Simulation summary

Si(100)-(2×1), with one H on each dimer atom, C atom (in C5H5Ru; bonded to H, 2 C and Ru; one of 5 alike) of the adsorbed product of the step Si-H* + RuCp2 → Si-Ru(C5H5)* + CpH, coverage 0.85 per nm² | r2SCAN+rVV10 (remark: the product may have lower forms) | interatomic distance between bonded C and H atoms: 1.08 Å | lower end of the C–C bond-length range: 1.43 Å | length of the longest carbon–carbon bond: 1.44 Å | interatomic distance between bonded C and Ru atoms: 2.15 Å | height above the topmost non-hydrogen atom of the adsorbate-free surface: 2.1 Å